Simulation summary

magnesium aluminate in R3m, Hg atom occupying an Al lattice site (Hg_Al) (4-fold site), 1 out of 8 by r²SCAN (remark: doubtful: it includes the strain energy of another functional's geometry) => substitution energy E_sub 8.54 eV
ordered WS0.5Te1.5 in P3m1, Sb atom occupying a S lattice site (Sb_S), 1 out of 4 by SevenNet-l3i5 (machine-learned potential) (remark: doubtful: it includes the strain energy of another functional's geometry) => substitution energy E_sub 1.67 eV
HfTiN in Cmmm, Na substituting for Hf, 1 in 8 by PET-OMat-S (machine-learned potential) => substitution energy E_sub 3.43 eV
rock-salt CdS in Fm-3m, Hg substituting for Cd, 1 in 16 by MACE-MPA-0 (machine-learned potential) => substitution energy E_sub 1.15 eV
mercury telluride in P3221, I atom occupying a Te lattice site (I_Te), 1 out of 12 by r²SCAN => substitution energy E_sub 0.19 eV
YRh2Si2 in I4/mmm, Au atom occupying a Rh lattice site (Au_Rh), 1 out of 10 by rSCAN (remark: doubtful: it includes the strain energy of another functional's geometry) => substitution energy E_sub 1.90 eV
MgCu2-type SrPt2, Ta atom occupying a Sr lattice site (Ta_Sr), 1 out of 8 by GGA-PBEsol => substitution energy E_sub 3.20 eV
GeSiCSn in P63mc, Al substituting for Ge, 1 in 8 by GGA-PBEsol => substitution energy E_sub 0.72 eV